First-principles data

r²SCAN predicts that KO3Pb2Rb [#155] has a formation energy of -1.38 eV per atom. r²SCAN gives Zr2TcAl [P4/mmm] a plasma energy in r2SCAN of 3.17 eV, a resistivity at 300 K of a square wire 8 nm wide in r2SCAN of 42.3 μΩ cm, a phonon-limited resistivity at 77 K by Ziman's formula in r2SCAN of 3.10 μΩ cm, a rise of the phonon-limited resistivity with temperature at 300 K in r2SCAN of 0.371 % per K, a Drude lifetime of the electrons at 300 K in r2SCAN of 21.3 fs and a ratio of the highest to the lowest resistivity by direction in r2SCAN of 1.04.